Calculated properties

Compound; Space group; System; Theory; me* [m_0]
MoTe2; P-6m2; sheet, 2 layers; HISS+SOC; 0.37